First-principles data

When post-perovskite NaIrO3 is calculated with r2SCAN+rVV10 (remark: the magnetic order is undecided), the magnetic moment is 0.03 μB/atom.
When ordered CuIn0.5Al0.5Te0.5S1.5 (P1) is calculated with DFT-r2SCAN, the magnetic moment is 0.00 μB/atom.
We ran DFT-r2SCAN on Sr4Nb2O9 (P63/m) and found that its magnetic moment is 0.00 μB/atom.
We ran DFT-PBEsol on Li8Au (I4/mmm) and found that its magnetic moment is 0.00 μB/atom.